Computed values

Hf3NiIr2ZnGa2 [Amm2, No. 38]; r²SCAN; unscreened plasma energy of the conduction electrons 2.72 eV; smallest eigenvalue of the unscreened plasma frequency tensor 1.94 eV; lowest plasmon excitation energy 17.85 eV; solar absorptance at zero transmittance 46 %; visible transmittance T_vis at a film thickness of 10 nm 22 %; hyperbolic window width 0.00 eV